{"compound": "Ti3Zn2CuGa6", "space_group": "C2/m", "method": "DFT-LDA", "remark": "doubtful: it includes the strain energy of another functional's geometry", "enthalpy of formation [eV per atom]": -0.44}
{"compound": "CrMn2Ru", "space_group": "Fm-3m", "method": "r²SCAN", "enthalpy of formation [eV per atom]": 0.32}
{"compound": "titanium aluminide", "space_group": "Pmma", "method": "SevenNet-0 (machine-learned potential)", "enthalpy of formation [eV per atom]": -0.42, "measured": "TiAl (P4/mmm): formation enthalpy -73 kJ/mol, or -0.3783 eV/atom (from fcc Al and alpha-Ti)"}
{"compound": "Au5Cu4", "space_group": "I4/mmm", "method": "r2SCAN+rVV10+SOC", "enthalpy of formation [eV per atom]": -0.04}
{"compound": "HfAuCuIn", "space_group": "F-43m", "method": "GGA-PBEsol", "enthalpy of formation [eV per atom]": -0.31}
{"compound": "Ag5AuIn2", "space_group": "I4/mmm", "method": "OFR2", "remark": "doubtful: it includes the strain energy of another functional's geometry", "enthalpy of formation [eV per atom]": -0.07}
{"compound": "Ga7P2N4Sb", "space_group": "R3m", "method": "GGA-PBEsol", "enthalpy of formation [eV per atom]": -0.18}
{"compound": "CuAgHgGeS4", "space_group": "I-4", "method": "GGA-PBEsol", "enthalpy of formation [eV per atom]": -0.29}
{"compound": "Zr6CuIn", "space_group": "Pm-3", "method": "r2SCAN+SOC", "enthalpy of formation [eV per atom]": -0.14}
{"compound": "Ga2Al3P3As2", "space_group": "Imm2", "method": "r²SCAN", "enthalpy of formation [eV per atom]": -0.61}
{"compound": "CsVSSe2", "space_group": "P-1", "method": "N12", "enthalpy of formation [eV per atom]": -0.85}
{"compound": "RbTl2NbSe4", "space_group": "I-42m", "method": "WC", "remark": "doubtful: it includes the strain energy of another functional's geometry", "enthalpy of formation [eV per atom]": -0.70}
{"compound": "Zn2SeTe", "space_group": "R-3m", "method": "PET-OMAD-S (machine-learned potential)", "enthalpy of formation [eV per atom]": -0.28}
{"compound": "Ag5H3F2", "space_group": "C2/m", "method": "r²SCAN", "enthalpy of formation [eV per atom]": -0.33}
{"compound": "HgIn4Bi4Se", "space_group": "R3m", "method": "r²SCAN", "enthalpy of formation [eV per atom]": -0.12}
{"compound": "Mg4STe3", "space_group": "Amm2", "method": "TM", "enthalpy of formation [eV per atom]": -0.95}
{"compound": "ScZrAl", "space_group": "I4mm", "method": "RPA@r2SCAN", "remark": "doubtful: it includes the strain energy of another functional's geometry", "enthalpy of formation [eV per atom]": -0.32}
{"compound": "CdPb2I6", "space_group": "C2/m", "method": "rVV10", "enthalpy of formation [eV per atom]": -0.95}
{"compound": "MoCuFeAl", "space_group": "P4mm", "method": "RPA@PBEsol", "remark": "doubtful: it includes the strain energy of another functional's geometry", "enthalpy of formation [eV per atom]": -0.04}
{"compound": "Al2TeSSe", "space_group": "Cc", "method": "r²SCAN", "enthalpy of formation [eV per atom]": -0.92}
{"compound": "AuRh3", "space_group": "P-6m2", "method": "rSCAN", "remark": "doubtful: it includes the strain energy of another functional's geometry", "enthalpy of formation [eV per atom]": 0.16}
{"compound": "Pd2Au2Sn", "space_group": "I4/mmm", "method": "GGA-PBEsol", "enthalpy of formation [eV per atom]": -0.29}
{"compound": "Sc2MnNi2Sn", "space_group": "P-3m1", "method": "DFT-LDA", "remark": "doubtful: it includes the strain energy of another functional's geometry", "enthalpy of formation [eV per atom]": -0.29}
{"compound": "silicon carbide", "space_group": "Ama2", "method": "rSCAN", "remark": "doubtful: it includes the strain energy of another functional's geometry", "enthalpy of formation [eV per atom]": 0.78, "measured": "SiC (3C, F-43m): formation enthalpy -66.9 kJ/mol (300 K)"}
{"compound": "Cu2GaBS4", "space_group": "I-4", "method": "DFT-LDA", "enthalpy of formation [eV per atom]": -0.60}
{"compound": "V2MoS5Te", "space_group": "P3m1", "method": "DFT-LDA", "remark": "doubtful: it includes the strain energy of another functional's geometry", "enthalpy of formation [eV per atom]": -0.91}
{"compound": "CaLiScIn", "space_group": "F-43m", "method": "MS2", "remark": "doubtful: it includes the strain energy of another functional's geometry", "enthalpy of formation [eV per atom]": -0.25}
{"compound": "MoZnAl2", "space_group": "I-4m2", "method": "RPA@r2SCAN", "enthalpy of formation [eV per atom]": -0.27}
{"compound": "Zr2AlIn", "space_group": "Pmmm", "method": "HSE", "enthalpy of formation [eV per atom]": -0.44}
{"compound": "BaPdAg2", "space_group": "R-3m", "method": "GGA-PBEsol", "enthalpy of formation [eV per atom]": -0.22}
{"compound": "TaNiCo4", "space_group": "F-43m", "method": "DFT-LDA", "remark": "doubtful: it includes the strain energy of another functional's geometry", "enthalpy of formation [eV per atom]": -0.10}
{"compound": "MgZnSn2P3Sb", "space_group": "P1", "method": "PET-OMAD-S (machine-learned potential)", "enthalpy of formation [eV per atom]": -0.16}